Calculated properties

4H-silicon carbide, Ge-on-Si substitution paired with a P-on-Si substitution, 4H polytype, charge +1, Cs symmetry, atom: the defect's P, with 4 C as neighbours | RPBE at r2SCAN's lattice | single-atom (Einstein) wavenumber (stiffest axis, with all other atoms held): 515 cm-1
isolated Na adatom on clean m-ZrO2(-111) | PBEsol (remark: the same calculation in r2SCAN+rVV10 missed its lab check on metal adatoms) | adsorption energy from the free atom (negative if bound): -0.860 eV